Computed values

Crystal, Symmetry, Case, Method, Remark, Result
W3MoO12, Cm, +2.4% uniaxial strain along [100], DFT-PBEsol, doubtful, harmonic average of the effective mass of holes over crystal directions 1.668 m₀
ordered AlP0.75As0.25, Cm, -, DFT (r2SCAN), -, harmonic average of the effective mass of holes over crystal directions 0.342 m₀
Tl2As2SnS6, P-3, "+2.4% biaxial strain in the (0001) plane, other dimensions held", DFT-PBE, -, harmonic average of the effective mass of holes over crystal directions 1.248 m₀; E_strain 8.857 meV/atom; mean biaxial stress (tension positive) 2.141 GPa
AlGa3P3As, Cm, -, WC, -, harmonic average of the effective mass of holes over crystal directions 0.194 m₀